According to rev-vdW-DF2, the reaction Hf(N(CH3)2)Cp(NH)* → Hf(N(CH3)2)(Cp)* + NH* on Hf/N-terminated HfN(100) has a d_TS(Hf-N), breaking bond of 3.08 Å, a ν‡ (magnitude of the imaginary frequency, fixed slab) of 185 cm-1, a net adsorbate charge at the transition state from Bader analysis of -1.04 e and a ZPE correction to E_a,fwd of -0.06 eV.